Calculated properties

gas-phase reaction Sb(SMe)3 → Sb(SMe)2 + SMe by PBE0-D3(BJ) → r(Sb-S), leaving ligand, reactant geometry 2.425 Å, overall Wiberg-Mayer bond order between the leaving ligand and the rest of the complex 0.92, relaxed force constant of the cleaved bond, before cleavage 166 N/m, QTAIM charge of the leaving ligand in the reactant -0.39 e, ΔE_elec for dissociation into unrelaxed fragments 259 kJ mol⁻¹